the gas-phase abstraction SiCl(CH3)3 + OH → SiCl(CH2)(CH3)2 + H2O / transition-state theory with Eckart tunneling on ωB97M-V//ωB97X-D3(BJ) / log10 of the rate constant in cm³ molecule⁻¹ s⁻¹ (100 °C, high-pressure limit) -12.9 / log10 of the rate constant in cm³ molecule⁻¹ s⁻¹ (200 °C, high-pressure limit) -12.8 / log10 of the rate constant in cm³ molecule⁻¹ s⁻¹ (300 °C, high-pressure limit) -12.7 / log10 of the rate constant in cm³ molecule⁻¹ s⁻¹ (400 °C, high-pressure limit) -12.6
NH-terminated TiN(111) (1 ML of NH on the sites of the next N layer), Cl atom (bonded to Zr; accepting an H bond from N; one of 4 alike) of intact adsorbed ZrCl4, adsorbed at a surface density of 1.08 × 10¹⁴ per cm² / RPBE ΔSCF on r2SCAN+rVV10 geometries (remark: not checked against measurements; an idealized termination) / core-level Cl 2p3/2 binding-energy shift (relative to Cl bonded to Zr in gaseous ZrCl4, after adding the adsorbate-free surface's work function) -5.61 eV
near-interface H_i at the InP(001)/pseudomorphic In0.5Ga0.5As interface, d = 8.9 Å from interface 1 into In0.5Ga0.5As, 1 As bond(s) for q = +1, 1 Ga bond(s) for q = -1 / TASK (remark: one site in one model; the same calculation in HSE06 missed its lab check) / effective correlation energy U (charge 0) -0.76 eV
Si(100)-(2×1), with one H on each dimer atom, reaction Si-H* + VOCl3 → Si-VOCl2* + HCl (ligand exchange on a hydrogen-ended surface), 1.18 nm² cell / HSE06-D3(BJ)//r2SCAN+rVV10 (remark: not checked against measurements; includes a rearrangement after desorption) / overall barrier (largest rise from any state to a later one, desorption included) 1.25 eV
amorphous gallium-zinc oxide (2:1 Ga:Zn), O atom (bonded to 1 Ga and 2 Zn; to 2 Ga and 2 Zn without the defect; 2.16 Å from the defect) at interstitial H (charge +1; as a hydroxyl; nearest metals Ga at 2.5 Å, Zn at 2.6 Å, Ga at 3.2 Å, Zn at 3.3 Å and Ga at 3.3 Å) / LAK on r2SCAN geometries (remark: such values missed their lab check; a learned potential made the glass; includes a lasting rearrangement of the glass; the sign means little, as η is near 1) / quadrupole coupling C_Q of ¹⁷O -2.98 MHz
a free-standing (001) film of 6 cation layers cut from polar orthorhombic (Pca21) ZrO2, polar axis c, with 1 × (O replaced by NH) on each face per 27 Å² cell, faces named by its polarization as cut / HSE06 on r2SCAN+rVV10 geometries (remark: not checked against measurements; the film left that phase as it relaxed, and what it became depends on the search; rough, as the bare film leaves this phase) / energy change from the bare film (per O replaced by NH, taking up NH3 and giving off H2O, negative if favorable) 1.108 eV
the reaction SiH4* → SiH3* + H* on Ir(211) precovered with 1.6 acac per nm², 1.82 nm² cell, acac: acetylacetonate / harmonic transition-state theory on RPBE//rev-vdW-DF2 (remark: a bond is so stretched that an adsorbate may be little more than its pieces; the layer rearranges into a higher form than its reference, and a lower one may exist; an adsorbed state may be short-lived; the layer has a lower arrangement that the search missed; counts from the reactant's rearranged layer; the search may have missed a lower arrangement of the layer; the saddle is mainly another motion than the bond's breaking; further bonds break past the saddle) / log10 of the backward rate constant in s⁻¹ (300 °C, per site at unit coverages) -19.6
the transition state of the gas-phase oxidative addition RhCl(PF3) + HF → RhHClF(PF3), singlet path / ωB97X-D3(BJ) / magnitude of the imaginary frequency 1088 cm-1 / total Hirshfeld charge on the first reactant's atoms 0.19 e
InP in F-43m, no. 216, interstitial fluorine at the 30° Shockley partial with an indium core, Burgers vector 1/6⟨112⟩, line along ⟨110⟩, glide plane (111), core structure: glide set, with its core atoms paired along the line, one defect per 16.7 Å of line / HSE06 on r2SCAN geometries (remark: the same calculation in r2SCAN missed its lab check in Si; includes the potential of a charged line, which depends on the cell) / binding energy to the dislocation (positive if they attract, Fermi level 0.83 eV above the valence band) 1.68 eV / binding energy to the dislocation (positive if they attract, Fermi level 1.33 eV above the valence band) 0.68 eV
SnS-type monolayer of SnSiTe2 (Si and Te above, Sn and Te below), concerted switching of the whole cell at fixed lattice vectors, s the path length through all atomic coordinates / r2SCAN+rVV10 (remark: not checked against measurements) / energy relative to the start at s = 0.12 Å 20.9 meV per 4-atom cell / energy relative to the start at s = 0.23 Å 65.1 meV per 4-atom cell / energy relative to the start at s = 0.37 Å 134.7 meV per 4-atom cell / energy relative to the start at s = 0.47 Å 168.3 meV per 4-atom cell / energy relative to the start at s = 0.59 Å 184.0 meV per 4-atom cell / energy relative to the start at s = 0.73 Å 160.0 meV per 4-atom cell
Co(30-31) slab in P63/mmc, no. 194, non-reconstructed, misoriented from (10-10), terraces capped by a narrowly spaced plane pair, second most energetically favorable edge termination at the PBEsol level, its lowest-coordination site being Co with 6 nearest neighbors / r2SCAN+rVV10 on rescaled PBEsol geometries (remark: not checked against measurements) / surface energy 2.98 J/m2; vs experiment: Co (phase not stated): mean surface energy 1.95 J/m² (at melting point)
ferroelectric orthorhombic HfO2, Si_Hf–C_O center, charge +4, at a 4-fold site of O, C1 symmetry, local vibrational mode: the 5th highest of 5 / r²SCAN (remark: may lie within the host's longitudinal optical band) / share of the mode's kinetic energy (on the defect's Si) 0.03 / share of the mode's kinetic energy (on an O 1.87 Å from the defect's Si) 0.03